Calculated properties

Q: What does r²SCAN+rVV10 give for a freestanding (100)-oriented ZrO2 thin film 6 cation layers thick, cut from the ferroelectric orthorhombic Pca2_1 phase (polar axis c, with 1 H2O taken up on each face per 26 Å² cell) (remark: not checked against measurements; sensitive to the arrangement of H; the k-mesh can miss a band edge)?
A: The electron affinity (from the bulk band edge, mean of both faces) is 2.79 eV.

Q: What does one-shot HSE06 on r²SCAN+rVV10 orbitals and geometries give for a free-standing (001) slab of monoclinic (P21/c) HfO2 with 3 cation layers (bare) (remark: not checked against measurements; it may have no barrier to the lower form; only metastable; the k-mesh can miss a band edge)?
A: The electron affinity (from the bulk band edge, face with the higher vacuum level) is 2.84 eV and the electron affinity (from the bulk band edge, face with the lower vacuum level) is 2.60 eV.